DFT results

* SrMnO3(111) [Pm-3m] on top of Sr3P2O8(0001) [R-3m]: r2SCAN+rVV10 with HSE06 band edges VBO (film relative to the substrate) 0.68 eV, CBO (film relative to the substrate) -4.91 eV
* ZnSnAs2(100) [I-42d] on top of AlInP2(001) [P-4m2] [zincblende (100)], lattice match 4: HSE06 (remark: not checked against measurements) VBO (film relative to the substrate) 0.77 eV, CBO (film relative to the substrate) -0.76 eV
* Pm-3m SrTiO3(110) on R-3m SrCN2(01-12): r2SCAN+rVV10 with HSE06 band edges VBO (film relative to the substrate) -0.53 eV, CBO (film relative to the substrate) -1.60 eV
* I-42d CdSnP2(110) on I-42d CdSnAs2(110): HSE06 (remark: not checked against measurements) VBO (film relative to the substrate) -0.41 eV, CBO (film relative to the substrate) 0.60 eV
* Y2SiO5(20-1) [C2/c] on top of BaAu2O4(112) [I4_1/a]: r2SCAN+rVV10 with HSE06 band edges VBO (film relative to the substrate) -0.84 eV, CBO (film relative to the substrate) 2.72 eV
* P-4m2 Ga2AsP(001) [zincblende (100)] on I4/mcm SrS2(112): r2SCAN+rVV10 with HSE06 band edges VBO (film relative to the substrate) 0.44 eV, CBO (film relative to the substrate) -0.17 eV
* SrTiO3(100) [Pm-3m] on top of AgScSe2(10-14) [P-3m1]: r2SCAN+rVV10 with HSE06 band edges VBO (film relative to the substrate) -3.00 eV, CBO (film relative to the substrate) -1.01 eV
* Pm-3m SrTiO3(110) on C2/m Al2O3(100): r2SCAN+rVV10 with HSE06 band edges VBO (film relative to the substrate) -0.40 eV, CBO (film relative to the substrate) -3.70 eV
* HoNiSb(110) [F-43m] on top of InSb(110) [F-43m]: r2SCAN+rVV10 with HSE06 band edges (remark: 4f levels left out) VBO (film relative to the substrate) 0.22 eV, CBO (film relative to the substrate) 0.54 eV
* P-4m2 InGaAs2(001) [zincblende (100)] on I-42d CdSnP2(100), fit 3: r2SCAN+rVV10 with dielectric-dependent hybrid r2SCAN band edges (remark: not checked against measurements) VBO (film relative to the substrate) 0.39 eV, CBO (film relative to the substrate) -0.31 eV
* MgGeP2(110) [I-42d] on top of AgAlSe2(110) [I-42d], lattice match 2: r2SCAN+rVV10 with dielectric-dependent hybrid r2SCAN band edges (remark: this method missed its lab check) VBO (film relative to the substrate) 0.50 eV, CBO (film relative to the substrate) -0.02 eV
* R-3m TlSbTe2(0001) on P-3c1 Mg4Ta2O9(0001): r2SCAN+rVV10 with HSE06 band edges VBO (film relative to the substrate) 3.85 eV
* AlInAs2(001) [P-4m2] [zincblende (100)] on top of MgGeAs2(001) [I-42d]: HSE06 (remark: not checked against measurements) VBO (film relative to the substrate) -0.04 eV, CBO (film relative to the substrate) -0.15 eV
* CaH2(001) [Pnma] on top of NiFe2O4(011) [Imma] [spinel (111)]: r2SCAN+rVV10 with HSE06 band edges VBO (film relative to the substrate) 0.13 eV, CBO (film relative to the substrate) 1.74 eV
* CdS(110) [F-43m] on top of CuAlTe2(110) [I-42d]: r2SCAN+rVV10 VBO (film relative to the substrate) -1.58 eV
* Hg2GeSe4(001) [I-4] on top of Ba3As2O8(01-15) [R-3m]: r2SCAN+rVV10 with HSE06 band edges VBO (film relative to the substrate) 2.30 eV, CBO (film relative to the substrate) -2.84 eV